Y₃Bi₅O₁₂ in I4̄3m, cubic / r2SCAN (remark: signs depend on the cell's orientation) / second-order non-linear optical coefficient d14: 3.82 pm/V
CdC₂H₃PO₃·H₂O in Pmn2₁, orthorhombic / r2SCAN (remark: signs depend on the cell's orientation) / second-order non-linear optical coefficient d33: -1.03 pm/V / second-order non-linear optical coefficient d32: 0.32 pm/V / second-order non-linear optical coefficient d31: 0.21 pm/V
Rb₂LiPO₄ in Cmc2₁, orthorhombic / r2SCAN (remark: signs depend on the cell's orientation) / second-order non-linear optical coefficient d31: 1.01 pm/V / second-order non-linear optical coefficient d33: -0.86 pm/V / second-order non-linear optical coefficient d32: -0.34 pm/V
CdGaON in Pca21 / r2SCAN (remark: signs depend on the cell's orientation) / second-order non-linear optical coefficient d33: -31.1 pm/V / second-order non-linear optical coefficient d32: -8.97 pm/V / second-order non-linear optical coefficient d31: -2.42 pm/V
Sr₂Si₅N₈ in Pmn2₁, orthorhombic / r2SCAN (remark: signs depend on the cell's orientation) / second-order non-linear optical coefficient d31: -1.76 pm/V / second-order non-linear optical coefficient d32: -0.91 pm/V / second-order non-linear optical coefficient d33: 0.07 pm/V
SrAg2SiSe2S2 in C2 / r2SCAN (remark: signs depend on the cell's orientation) / second-order non-linear optical coefficient d22: -9.93 pm/V / second-order non-linear optical coefficient d16: -5.25 pm/V / second-order non-linear optical coefficient d23: 3.47 pm/V / second-order non-linear optical coefficient d14: -1.70 pm/V
BiScS₃ in R3c, rhombohedral / r2SCAN (remark: signs depend on the cell's orientation) / second-order non-linear optical coefficient d33: -8.24 pm/V / second-order non-linear optical coefficient d31: 0.91 pm/V / second-order non-linear optical coefficient d22: 0.22 pm/V
SrPtTeO₆ in P312, trigonal / r2SCAN (remark: signs depend on the cell's orientation) / second-order non-linear optical coefficient d22: 2.34 pm/V
ordered Mg₀.₈Zn₀.₂Se in R3m, rhombohedral / r2SCAN (remark: signs depend on the cell's orientation) / second-order non-linear optical coefficient d22: 6.28 pm/V / second-order non-linear optical coefficient d33: -5.46 pm/V / second-order non-linear optical coefficient d31: 3.42 pm/V
LaInO3 in P63cm / r2SCAN (remark: signs depend on the cell's orientation) / second-order non-linear optical coefficient d33: 0.49 pm/V / second-order non-linear optical coefficient d31: -0.49 pm/V
hexagonal CdTe / r2SCAN (remark: signs depend on the cell's orientation) / second-order non-linear optical coefficient d33: 70.7 pm/V / second-order non-linear optical coefficient d31: -28.9 pm/V
MgCdTe2 in Pmn21 / r2SCAN (remark: signs depend on the cell's orientation) / second-order non-linear optical coefficient d33: 32.2 pm/V / second-order non-linear optical coefficient d31: -14.3 pm/V / second-order non-linear optical coefficient d32: -12.6 pm/V
Y3AlSe6 in Cmc21 / r2SCAN (remark: signs depend on the cell's orientation) / second-order non-linear optical coefficient d33: -11.6 pm/V / second-order non-linear optical coefficient d32: 8.22 pm/V / second-order non-linear optical coefficient d31: 7.24 pm/V
BiAl(BO₃)₂ in C2, monoclinic / r2SCAN (remark: signs depend on the cell's orientation) / second-order non-linear optical coefficient d14: -2.41 pm/V / second-order non-linear optical coefficient d22: -1.99 pm/V / second-order non-linear optical coefficient d16: -0.22 pm/V / second-order non-linear optical coefficient d23: 0.12 pm/V
Sr₂MgSb₂ in Cmc2₁, orthorhombic / r2SCAN (remark: signs depend on the cell's orientation) / second-order non-linear optical coefficient d33: -16.4 pm/V / second-order non-linear optical coefficient d32: -12.4 pm/V / second-order non-linear optical coefficient d31: 9.34 pm/V
BaZnSnF6 in P3 / r2SCAN (remark: signs depend on the cell's orientation) / second-order non-linear optical coefficient d33: -0.74 pm/V / second-order non-linear optical coefficient d31: 0.19 pm/V / second-order non-linear optical coefficient d11: -0.12 pm/V / second-order non-linear optical coefficient d22: 0.11 pm/V
Al₂GeTe in I4̄2d, tetragonal / r2SCAN (remark: signs depend on the cell's orientation) / second-order non-linear optical coefficient d14: -71.2 pm/V
SmBS₃ in Pna2₁, orthorhombic / r2SCAN (remark: signs depend on the cell's orientation) / second-order non-linear optical coefficient d32: 20.0 pm/V / second-order non-linear optical coefficient d33: -17.5 pm/V / second-order non-linear optical coefficient d31: -4.06 pm/V
C6H4Cu2N2S2 in Ama2 / r2SCAN (remark: signs depend on the cell's orientation) / second-order non-linear optical coefficient d31: 12.9 pm/V / second-order non-linear optical coefficient d33: 6.09 pm/V / second-order non-linear optical coefficient d32: 1.05 pm/V
MgHg₂S₃ in Cmc2₁, orthorhombic / r2SCAN (remark: signs depend on the cell's orientation) / second-order non-linear optical coefficient d33: 29.2 pm/V / second-order non-linear optical coefficient d32: -17.9 pm/V / second-order non-linear optical coefficient d31: -14.4 pm/V
Y₄Zr₃O₁₂ in P1, triclinic / r2SCAN (remark: signs depend on the cell's orientation) / second-order non-linear optical coefficient d33: -0.68 pm/V / second-order non-linear optical coefficient d11: -0.55 pm/V / second-order non-linear optical coefficient d13: -0.52 pm/V / second-order non-linear optical coefficient d22: -0.43 pm/V / second-order non-linear optical coefficient d16: -0.41 pm/V / second-order non-linear optical coefficient d23: 0.35 pm/V
ordered Ga₀.₇₅Al₀.₂₅P in I4̄2m, tetragonal / r2SCAN (remark: signs depend on the cell's orientation) / second-order non-linear optical coefficient d14: -34.2 pm/V
ordered Mg₀.₅Zn₀.₅Te in Pmc2₁, orthorhombic / r2SCAN (remark: signs depend on the cell's orientation) / second-order non-linear optical coefficient d33: 27.0 pm/V / second-order non-linear optical coefficient d32: -11.4 pm/V / second-order non-linear optical coefficient d31: -10.3 pm/V
FeSi4P4 in P1 / r2SCAN (remark: signs depend on the cell's orientation) / second-order non-linear optical coefficient d22: -33.6 pm/V / second-order non-linear optical coefficient d11: -26.0 pm/V / second-order non-linear optical coefficient d33: -16.1 pm/V / second-order non-linear optical coefficient d16: -11.3 pm/V / second-order non-linear optical coefficient d32: -11.2 pm/V / second-order non-linear optical coefficient d14: -7.79 pm/V